crystal  space group  functional  longitudinal elastic wave velocity [km/s]  transverse acoustic velocity [km/s]  Debye temperature T_D [K]  measured
Cu2Mg  Fd-3m  OFR2  5.18  2.65  368  Debye temperature = 332 K (C15)